r2SCAN+rVV10 with HSE06 band edges predicts that the PaOBr3 (10-1)/Nd2S3 (100) interface (remark: 4f levels left out) has a valence-band edge of PaOBr3 above that of Nd2S3 of -1.02 eV and a conduction-band edge of PaOBr3 above that of Nd2S3 of 0.353 eV.
r2SCAN+rVV10 with HSE06 band edges predicts that the MgMoN2 (10-12)/GaAs (110) interface has a valence-band edge of MgMoN2 above that of GaAs of 0.665 eV and a conduction-band edge of MgMoN2 above that of GaAs of 0.639 eV.
r2SCAN+rVV10 with HSE06 band edges predicts that F-43m SiGe(110) on P21/c Ca3WO6(010) has a valence-band edge of SiGe above that of Ca3WO6 of 4.26 eV and a conduction-band edge of SiGe above that of Ca3WO6 of 0.644 eV.
r2SCAN+rVV10 with HSE06 band edges gives the HoAuSn (110)/CuInSe2 (110) interface (remark: 4f levels left out) a valence-band edge of HoAuSn above that of CuInSe2 of 0.943 eV and a conduction-band edge of HoAuSn above that of CuInSe2 of 0.242 eV.
r2SCAN+rVV10 with HSE06 band edges gives Fm-3m LaP(100) on F-43m InAs(100) a valence-band edge of LaP above that of InAs of -0.260 eV and a conduction-band edge of LaP above that of InAs of -0.476 eV.
r2SCAN+rVV10 with HSE06 band edges gives the cubic CdSe (100)/ZnGa2O4 (100) interface, lattice match 2 a valence-band edge of CdSe above that of ZnGa2O4 of 2.72 eV and a conduction-band edge of CdSe above that of ZnGa2O4 of -0.309 eV.
r2SCAN+rVV10 with HSE06 band edges predicts that P63mc CdSe(10-10) on Fm-3m PbS(100), fit 2 has a valence-band edge of CdSe above that of PbS of -0.769 eV and a conduction-band edge of CdSe above that of PbS of 0.245 eV.
r2SCAN+rVV10 with HSE06 band edges gives the Cs2TeBr6 (100)/Bi2GeO5 (100) interface a valence-band edge of Cs2TeBr6 above that of Bi2GeO5 of 0.842 eV and a conduction-band edge of Cs2TeBr6 above that of Bi2GeO5 of -0.253 eV.